Computed values

monoclinic zirconium dioxide (#14), pair made of a N dopant on an O site and a N dopant on an O site (NO–NO), charge +1, spin 1/2, on the O site with 3 Zr at a mean 2.09 Å and the O site with 3 Zr at a mean 2.09 Å, about C1 symmetry, nucleus: Zr with 6 O at 2.06 to 2.29 Å and 1 N at 2.21 Å, 2.21 Å from the atom with the most spin by HSE06 -> e²qQ/h (⁹¹Zr) 20.8 MHz, quadrupole asymmetry parameter 0.87, atomic spin population (Voronoi partitioning) 0.008 electrons, Nd↑ − Nd↓ in the atom's PAW sphere 0.003 electrons
interstitial H near the interface of SiO2 on relaxed Si0.25Ge0.75(001), depth of 5.7 Å in amorphous SiO2 from interface 2, 1 O neighbor(s) in charge state +1, 1 Si neighbor(s) in charge state -1 by HISS (remark: one site in one model; its depth differs with its charge; the same calculation in HSE06 missed its lab check) -> U_eff (q = 0) -1.14 eV
zincblende gallium antimonide (#216), O dopant on a Sb site (OSb), 1E20 defects/cm3 of charge -1, O relaxes away from the ideal site, phonon scattering by carriers not included by PBEsol (partly with r2SCAN force constants) + T-matrix and Boltzmann transport (remark: the same calculation in r2SCAN missed its lab check on dopants that give free carriers; the defect's scattering is probably a little low; from a small supercell, whose images affect the defect strongly; the host's gap nearly or wholly closes in this functional; sensitive to a small gap between the defect's levels) -> κph at T = 200 K 12.5 W/(m·K), κph at T = 400 K 7.93 W/(m·K), κph at T = 600 K 5.85 W/(m·K)
RhAl(110)/w-ZnO(0001)/RhAl(110) heterostructure under short-circuit boundary conditions, single-domain film of 8 cation layers, abrupt interfaces, CsCl-type RhAl coherently strained to the film by r2SCAN+rVV10 (remark: not checked against measurements) -> lowest eigenvalue of the in-plane strain tensor of the electrode matched to the film (tension positive) -6.0 %, maximum in-plane principal strain applied to the electrode to match the film (positive for tension) -4.1 %